Compound, Case, Theory, Remark, Isotropic hyperfine interaction with the ²⁹Si nucleus [MHz], Axial component b of the ²⁹Si hyperfine tensor (A∥ = a + 2b) [MHz]
diamond cubic Si, "Ga-Sn pair (Ga_Si–Sn_Si), charge 0, spin 1/2, about C3v symmetry, nucleus: Si with 4 Si at 2.35 to 2.36 Å, 5.97 Å from the atom with the most spin, mean of 3 alike", r2SCAN on HSE06 geometries, probably depends on the cell's size; the isotropic part lacks core polarization, -10.3, -4.10